{"compound": "amorphous indium-zinc oxide (1:5 In:Zn)", "system": "Zn atom (neighbours O at 1.93, 1.94, 1.97 and 2.09 Å; nearest metal Zn at 2.97 Å; 2.36 Å from the defect) at interstitial H (charge +1; as a hydroxyl; nearest metals Zn at 2.4 Å, Zn at 2.6 Å, Zn at 2.6 Å, Zn at 2.8 Å and Zn at 2.9 Å)", "method": "r²SCAN", "remark": "not checked against measurements; a learned potential made the glass; includes a lasting rearrangement of the glass; without the cell's charged background, about 0.2 eV higher per unit of positive charge; with the core hole its sign may differ", "initial-state zinc 1s core-electron binding energy minus its mean value in the film without defects [eV]": -0.09, "initial-state Zn 1s core-level shift (CLS) from the same atom's binding energy in the pristine structure [eV]": -0.54}
{"compound": "amorphous InGaZnO4", "system": "Zn atom (bonded to 5 O; to 4 O without the defect; 3.55 Å from the defect) at an O vacancy holding one H (charge -1; as H on metal; the missing O was bonded to 1 In and 2 Ga; nearest metals Ga at 1.7 Å, Ga at 1.8 Å, In at 2.4 Å, Zn at 2.8 Å and Zn at 3.2 Å)", "method": "r²SCAN", "remark": "not checked against measurements; a learned potential made the glass; metals trap two of the electrons, and in HSE06 such forms are almost never as stable as charge +1; without the cell's charged background, about 0.2 eV higher per unit of positive charge; with the core hole its sign may differ", "initial-state zinc 1s core-electron binding energy minus its mean value in the film without defects [eV]": 0.23, "initial-state Zn 1s core-level shift (CLS) from the same atom's binding energy in the pristine structure [eV]": -0.14}
{"compound": "amorphous In-Ga-Zn oxide (In:Ga:Zn = 1:1:4)", "system": "Zn atom (bonded to 3 O and 1 H; to 4 O without the defect; 1.57 Å from the defect) at an O vacancy holding one H (charge -1; as H on metal; the missing O was bonded to 1 In and 2 Zn; nearest metals Zn at 1.6 Å, Zn at 1.8 Å, In at 1.8 Å, Zn at 2.8 Å and In at 2.9 Å)", "method": "r²SCAN", "remark": "not checked against measurements; a learned potential made the glass; metals trap two of the electrons, and in HSE06 such forms are almost never as stable as charge +1; without the cell's charged background, about 0.2 eV higher per unit of positive charge; with the core hole its sign may differ", "initial-state zinc 1s core-electron binding energy minus its mean value in the film without defects [eV]": 1.01, "initial-state Zn 1s core-level shift (CLS) from the same atom's binding energy in the pristine structure [eV]": 1.12}
{"compound": "amorphous oxide with a metal composition of In:Ga:Zn = 1:3:2", "system": "Zn atom (bonded to 4 O; 3.30 Å from the defect) at an O vacancy (charge 0; the missing O was bonded to 1 In and 2 Ga; nearest metals Ga at 1.6 Å, Ga at 1.8 Å, In at 2.5 Å, Ga at 3.0 Å and Zn at 3.2 Å)", "method": "r²SCAN", "remark": "not checked against measurements; a learned potential made the glass; with the core hole its sign may differ", "initial-state zinc 1s core-electron binding energy minus its mean value in the film without defects [eV]": -0.23, "initial-state Zn 1s core-level shift (CLS) from the same atom's binding energy in the pristine structure [eV]": 0.15}
{"compound": "amorphous In-Zn oxide (In:Zn = 5:1)", "system": "Zn atom (bonded to 4 O; 3.32 Å from the defect) at an O vacancy holding one H (charge +1; as H on metal; the missing O was bonded to 3 In and 1 Zn; nearest metals In at 2.1 Å, In at 2.2 Å, In at 2.6 Å, Zn at 3.3 Å and In at 3.4 Å)", "method": "r²SCAN", "remark": "not checked against measurements; a learned potential made the glass; without the cell's charged background, about 0.2 eV higher per unit of positive charge; with the core hole its sign may differ", "initial-state zinc 1s core-electron binding energy minus its mean value in the film without defects [eV]": 0.26, "initial-state Zn 1s core-level shift (CLS) from the same atom's binding energy in the pristine structure [eV]": 0.21}
{"compound": "amorphous In-Ga-Zn oxide (In:Ga:Zn = 2:1:2)", "system": "Zn atom (bonded to 4 O; 3.80 Å from the defect) at an O vacancy (charge +2; the missing O was bonded to 2 In and 1 Zn; nearest metals In at 1.7 Å, In at 2.4 Å, Zn at 2.8 Å, Ga at 3.1 Å and Zn at 3.5 Å)", "method": "r²SCAN", "remark": "not checked against measurements; a learned potential made the glass; without the cell's charged background, about 0.2 eV higher per unit of positive charge; with the core hole its sign may differ", "initial-state zinc 1s core-electron binding energy minus its mean value in the film without defects [eV]": 0.11, "initial-state Zn 1s core-level shift (CLS) from the same atom's binding energy in the pristine structure [eV]": 0.00}
{"compound": "amorphous gallium-zinc oxide (1:5 Ga:Zn)", "system": "Zn atom (bonded to 4 O; to 3 O without the defect; 2.53 Å from the defect) at interstitial H (charge -1; as a hydroxyl; nearest metals Zn at 2.4 Å, Zn at 2.5 Å, Zn at 2.5 Å, Zn at 2.6 Å and Ga at 2.8 Å)", "method": "r²SCAN", "remark": "not checked against measurements; a learned potential made the glass; metals trap two of the electrons, and in HSE06 such forms are almost never as stable as charge +1; includes a lasting rearrangement of the glass; without the cell's charged background, about 0.2 eV higher per unit of positive charge; with the core hole its sign may differ", "initial-state zinc 1s core-electron binding energy minus its mean value in the film without defects [eV]": -0.17, "initial-state Zn 1s core-level shift (CLS) from the same atom's binding energy in the pristine structure [eV]": -0.29}
{"compound": "amorphous oxide with a metal composition of In:Ga:Zn = 1:4:1", "system": "Zn atom (bonded to 4 O; to 5 O without the defect; 3.74 Å from the defect) at an O vacancy (charge +2; the missing O was bonded to 2 Ga and 1 Zn; nearest metals Ga at 2.0 Å, Ga at 2.3 Å, Ga at 2.6 Å, Zn at 2.7 Å and In at 3.4 Å)", "method": "r²SCAN", "remark": "not checked against measurements; a learned potential made the glass; includes a lasting rearrangement of the glass; without the cell's charged background, about 0.2 eV higher per unit of positive charge; with the core hole its sign may differ", "initial-state zinc 1s core-electron binding energy minus its mean value in the film without defects [eV]": 0.42, "initial-state Zn 1s core-level shift (CLS) from the same atom's binding energy in the pristine structure [eV]": 0.23}
{"compound": "amorphous In-Ga-Zn oxide (In:Ga:Zn = 3:1:2)", "system": "Zn atom (bonded to 3 O; to 4 O without the defect; 1.80 Å from the defect) at an O vacancy (charge 0; the missing O was bonded to 1 In and 2 Zn; nearest metals Zn at 1.7 Å, Zn at 1.8 Å, In at 1.8 Å, In at 3.2 Å and Ga at 3.5 Å)", "method": "r²SCAN", "remark": "not checked against measurements; a learned potential made the glass; with the core hole its sign may differ", "initial-state zinc 1s core-electron binding energy minus its mean value in the film without defects [eV]": 1.06, "initial-state Zn 1s core-level shift (CLS) from the same atom's binding energy in the pristine structure [eV]": 1.04}
{"compound": "amorphous indium-zinc oxide (1:1 In:Zn)", "system": "Zn atom (bonded to 4 O and 1 H; to 5 O without the defect; 2.10 Å from the defect) at an O vacancy holding one H (charge -1; as H on metal; the missing O was bonded to 1 In and 3 Zn; nearest metals Zn at 2.2 Å, Zn at 2.2 Å, Zn at 2.2 Å, In at 2.3 Å and Zn at 2.7 Å)", "method": "r²SCAN", "remark": "not checked against measurements; a learned potential made the glass; it may ionize in a larger cell; metals trap two of the electrons, and in HSE06 such forms are almost never as stable as charge +1; without the cell's charged background, about 0.2 eV higher per unit of positive charge; with the core hole its sign may differ", "initial-state zinc 1s core-electron binding energy minus its mean value in the film without defects [eV]": 0.34, "initial-state Zn 1s core-level shift (CLS) from the same atom's binding energy in the pristine structure [eV]": 0.54}
{"compound": "amorphous oxide with a metal composition of In:Ga:Zn = 1:1:2", "system": "Zn atom (with a share of the trapped electrons; neighbours O at 1.94, 2.05 and 2.23 Å; nearest metal In at 2.68 Å; 1.95 Å from the defect) at an O vacancy with one H 4.8 Å away (charge -1; as H on metal; the missing O was bonded to 1 In and 2 Zn; the metals nearest to the vacant site are In at 1.4 Å, Zn at 2.0 Å, Zn at 2.5 Å, Zn at 3.1 Å and Zn at 3.3 Å)", "method": "r²SCAN", "remark": "not checked against measurements; a learned potential made the glass; metals trap two of the electrons, and in HSE06 such forms are almost never as stable as charge +1; without the cell's charged background, about 0.2 eV higher per unit of positive charge; with the core hole its sign may differ", "initial-state zinc 1s core-electron binding energy minus its mean value in the film without defects [eV]": 0.68, "initial-state Zn 1s core-level shift (CLS) from the same atom's binding energy in the pristine structure [eV]": 0.56}
{"compound": "amorphous gallium-zinc oxide (1:2 Ga:Zn)", "system": "Zn atom (with a share of the trapped electrons; neighbours O at 1.99, 1.99 and 2.02 Å; nearest metal Zn at 2.43 Å; 1.76 Å from the defect) at an O vacancy holding one H (charge -1; as H on metal; the missing O was bonded to 4 Zn; nearest metals Zn at 1.8 Å, Zn at 1.8 Å, Zn at 2.0 Å, Zn at 2.2 Å and Ga at 3.1 Å)", "method": "r²SCAN", "remark": "not checked against measurements; a learned potential made the glass; it may ionize in a larger cell; metals trap two of the electrons, and in HSE06 such forms are almost never as stable as charge +1; without the cell's charged background, about 0.2 eV higher per unit of positive charge; with the core hole its sign may differ", "initial-state zinc 1s core-electron binding energy minus its mean value in the film without defects [eV]": 0.25, "initial-state Zn 1s core-level shift (CLS) from the same atom's binding energy in the pristine structure [eV]": 0.39}
{"compound": "amorphous indium-zinc oxide (1:2 In:Zn)", "system": "Zn atom (bonded to 3 O; 3.20 Å from the defect) at an O vacancy holding one H (charge -1; as H on metal; the missing O was bonded to 1 In and 3 Zn; nearest metals Zn at 1.9 Å, Zn at 2.1 Å, In at 2.3 Å, Zn at 2.4 Å and Zn at 2.8 Å)", "method": "r²SCAN", "remark": "not checked against measurements; a learned potential made the glass; it may ionize in a larger cell; metals trap two of the electrons, and in HSE06 such forms are almost never as stable as charge +1; without the cell's charged background, about 0.2 eV higher per unit of positive charge; with the core hole its sign may differ", "initial-state zinc 1s core-electron binding energy minus its mean value in the film without defects [eV]": 0.97, "initial-state Zn 1s core-level shift (CLS) from the same atom's binding energy in the pristine structure [eV]": 0.02}
{"compound": "amorphous In-Ga-Zn oxide (In:Ga:Zn = 2:1:3)", "system": "Zn atom (bonded to 4 O; 3.38 Å from the defect) at interstitial H (charge -1; as a hydroxyl; nearest metals Ga at 2.3 Å, Zn at 2.6 Å, Ga at 2.6 Å, In at 2.8 Å and In at 2.8 Å)", "method": "r²SCAN", "remark": "not checked against measurements; a learned potential made the glass; metals trap two of the electrons, and in HSE06 such forms are almost never as stable as charge +1; includes a lasting rearrangement of the glass; without the cell's charged background, about 0.2 eV higher per unit of positive charge; with the core hole its sign may differ", "initial-state zinc 1s core-electron binding energy minus its mean value in the film without defects [eV]": -0.13, "initial-state Zn 1s core-level shift (CLS) from the same atom's binding energy in the pristine structure [eV]": 0.25}
{"compound": "amorphous gallium-zinc oxide (1:1 Ga:Zn)", "system": "Zn atom (bonded to 4 O; to 5 O without the defect; 2.85 Å from the defect) at an O vacancy (charge +2; the missing O was bonded to 1 Ga and 3 Zn; nearest metals Ga at 2.2 Å, Zn at 2.7 Å, Zn at 2.8 Å, Zn at 2.8 Å and Zn at 3.1 Å)", "method": "r²SCAN", "remark": "not checked against measurements; a learned potential made the glass; includes a lasting rearrangement of the glass; without the cell's charged background, about 0.2 eV higher per unit of positive charge; with the core hole its sign may differ", "initial-state zinc 1s core-electron binding energy minus its mean value in the film without defects [eV]": 0.29, "initial-state Zn 1s core-level shift (CLS) from the same atom's binding energy in the pristine structure [eV]": 0.12}
{"compound": "amorphous oxide with a metal composition of In:Ga:Zn = 3:1:1", "system": "Zn atom (bonded to 4 O; 3.06 Å from the defect) at an O vacancy (charge +2; the missing O was bonded to 2 In and 2 Zn; nearest metals Zn at 2.1 Å, In at 2.2 Å, In at 2.4 Å, Zn at 3.1 Å and In at 3.8 Å)", "method": "r²SCAN", "remark": "not checked against measurements; a learned potential made the glass; without the cell's charged background, about 0.2 eV higher per unit of positive charge; with the core hole its sign may differ", "initial-state zinc 1s core-electron binding energy minus its mean value in the film without defects [eV]": 0.15, "initial-state Zn 1s core-level shift (CLS) from the same atom's binding energy in the pristine structure [eV]": -0.08}